According to r²SCAN, YAl4Sn in F-43m has a mean atomic volume of 19.9 A^3/atom.